Computed values

Q: What does DFT-PBEsol give for NiAs-type MgTe in P63/mmc?
A: The softest optical mode frequency at q = 0 (negative if unstable) is 94.09 1/cm, the directionally averaged lattice thermal conductivity κ_L at 300 K is 3.101 W/mK, the κ_ph(300 K) perpendicular to the c axis is 2.632 W/mK, the lattice thermal conductivity in the c direction at 300 K is 4.038 W/mK and the mean κ_lat of the monoisotopic crystal at T = 300 K is 3.156 W/mK.

Q: What does DFT-PBEsol give for Al5As2Sb3 in R3m?
A: The softest optical mode frequency at q = 0 (negative if unstable) is 38.23 1/cm.

Task: estimate the DFT-r2SCAN result for Cu2RbCsBrCl3 in Cm.
Answer: softest optical mode frequency at q = 0 (negative if unstable) 32.59 1/cm

Q: What does DFT-PBEsol give for Bi2Cd2Mg in P-3m1?
A: The softest optical mode frequency at q = 0 (negative if unstable) is 32.48 1/cm.